Calculated properties

PBE0-D3(BJ) run on the gas-phase reaction AlMe2(StBu) → AlMe2 + StBu finished: Al-S distance to the leaving ligand in the reactant = 2.186 Å, total Wiberg-Mayer bond order to the leaving ligand = 1.09, relaxed force constant of the bond that breaks = 210 N/m, Bader charge on the leaving ligand in the reactant = -0.78 e, electronic dissociation energy to unrelaxed fragments = 387 kJ/mol
scalar-relativistic PBE0 run on free pair of neutral phosphorus and lutetium atoms, CM-frame energies, classical scattering off the repulsive wall of the lowest electronic state found (remark: not checked against measurements) finished: momentum-transfer cross section (at 100 eV) = 3.95 Å², momentum-transfer cross section (at 300 eV) = 2.43 Å², momentum-transfer cross section (at 1000 eV) = 1.26 Å², momentum-transfer cross section (at 3000 eV) = 0.645 Å²
transition-state theory on rev-vdW-DF2//r2SCAN+rVV10 run on amorphous Al2O3 with 7.2 OH per nm², reaction MoCl5 → MoCl4* + Cl* at a full inhibitor layer of isopropanol (bound by iPrOH + OH* → C3H7O* + H2O; 3.6 per nm²), less one molecule per cell,, 1.11 nm² cell, gas at 10 Pa (remark: not checked against measurements; a product has no bond to the surface, and might desorb; a surface atom is drawn up, over an unknown barrier; from a constrained structure, not a true saddle; one patch of a glass that a learned potential made; other bonds change too; the product can fall back, so it assumes a further step that takes 1 s; the slab has a lower form; with estimated vibrations) finished: log10 of the net rate per site in s⁻¹, ignoring competing reactions (250 °C) = 0.8, log10 of the net rate per site in s⁻¹, ignoring competing reactions (400 °C) = -2.5, log10 of the net rate per site in s⁻¹, ignoring competing reactions (550 °C) = -4.5
B3LYP-D4/C-PCM run on second transition state in the aqueous cleavage of the Sn-O bond of Sn(OH)3-OZn(OH)(H2O)2 (a cluster model of an oxide of In, Ga, Zn or Sn, such as IGZO or ITO) by HF with H3O⁺, 3 further explicit waters, etchant at 1 mol/L, its parts already together, a path on which the metal first binds the new group; at this point: 2 H transfers finished: Sn-O distance (bond to the leaving group) = 2.290 Å, magnitude of the imaginary frequency = 618 cm-1
harmonic transition-state theory on rev-vdW-DF2 run on reaction Rh(acac)3* → Rh(CH3C(O)CHC(CH2)O)(acac)2* + H* on Rh(111) precovered with 3.8 NH per nm², 1.57 nm² cell, acac: acetylacetonate (remark: this method missed its lab check on clean surfaces' barriers; may be too fast, as any rise to the separated fragments isn't counted) finished: log10 of the forward rate constant in s⁻¹ (200 °C) = 9.7, log10 of the forward rate constant in s⁻¹ (300 °C) = 10.4, log10 of the forward rate constant in s⁻¹ (400 °C) = 10.9
r2SCAN+rVV10 run on amorphous SiO₂ (densified), one Kr atom, at the transition state in the bottleneck of one simulation cell, within a ring of 9 Si and 9 O, centered 1.43 Å from the nearest atom of the unperturbed glass, shortest contact Kr···O 2.59 Å (remark: the glass is a bond-switching model) finished: Bader charge of Kr = 0.02 e, largest displacement of an atom of the glass = 1.27 Å, strain energy of the glass = 2.13 eV
rev-vdW-DF2//r2SCAN+rVV10 run on 4H-SiC(0001) with one OH bonded to every surface silicon atom, etch step (*C)3Si(OH) + HF(g) + H2O(g) → (*C)2SiF(OH) + *CH + H2O(g) (HF breaking the Si-C back bond, with H2O as the proton's relay), supercell cross-section 0.98 nm² (remark: not checked against measurements; on the hexagonally stacked one of this polytype's two terraces) finished: co-adsorption energy of both molecules before reaction (negative if bound) = -0.97 eV, reaction energy (from the separated reactants to the separated products) = 1.71 eV, reaction energy (from the separated reactants to the separated products, at the best site found) = 1.48 eV, reaction energy (from the separated reactants to the adsorbed products, before desorption) = 1.29 eV
harmonic transition-state theory on r2SCAN+rVV10//rev-vdW-DF2 run on the reaction IrHCl2* + H* → IrCl2* + H2* on Ir(111) (remark: the same calculation in rev-vdW-DF2 missed its lab check on barriers; a bond is so stretched that an adsorbate may be little more than its pieces; only an estimate, as no saddle converged) finished: log10 of the backward rate constant in s⁻¹ (300 °C, per site at unit coverages) = 8.6